Calculated properties

DFT-LDA gives the MoPt2-type VNi2(100) surface (6.2-Å-thick slab) (remark: doubtful: it includes the strain energy of another functional's geometry) an E_surf of 3.2 J/m^2.

AM05 predicts that the GaAl2As2P(010) surface (Cm, No. 8) (4.0-Å-thick slab) (remark: doubtful: it includes the strain energy of another functional's geometry) has an E_surf of 0.6 J/m^2.

EAM (force field) predicts that the CoPt2Cu(110) surface (Pmmm, No. 47) (4.3-Å-thick slab) (remark: doubtful) has an E_surf of 2.3 J/m^2.

GGA-PBEsol predicts that the SnSeS(110) surface (Imma, No. 74) (5.3-Å-thick slab) has an E_surf of 0.3 J/m^2.

GGA-PBE gives the L10 PtZn(110) surface (10.2-Å-thick slab) an E_surf of 1.5 J/m^2.

DFT-LDA predicts that the cubic Mg2Ge(111) surface (3.7-Å-thick slab) (remark: doubtful: it includes the strain energy of another functional's geometry) has an E_surf of 0.7 J/m^2.

vdW-DF-C09 gives the PtCoGeSi(110) surface (P4mm, No. 99) (9.3-Å-thick slab) (remark: doubtful: it includes the strain energy of another functional's geometry) an E_surf of 1.3 J/m^2.

PET-OMAD-S (machine-learned potential) gives the ordered Ta0.5Nb0.5(010) surface (Cmmm, No. 65) (11.6-Å-thick slab) an E_surf of 2.3 J/m^2.

PET-MAD-S 1.6 (machine-learned potential) gives the ordered Hf0.5Ti0.5N(110) surface (P4/mmm, No. 123) (4.4-Å-thick slab) an E_surf of 1.5 J/m^2.

r²SCAN+D3(BJ)-ATM gives the (11-20) surface of Cd4S3Te (R-3m) (9.7 Å film) (remark: doubtful: it includes the strain energy of another functional's geometry) an E_surf of 0.7 J/m^2.

GGA-PBE predicts that the (100) surface of NaLaCd4P4 (P2/m) (7.0 Å film) (remark: doubtful: it includes the strain energy of another functional's geometry) has an E_surf of 0.4 J/m^2.

DFT-LDA gives the Ta2O5(001) surface (C2/m, No. 12) (3.4-Å-thick slab) an E_surf of 1.1 J/m^2.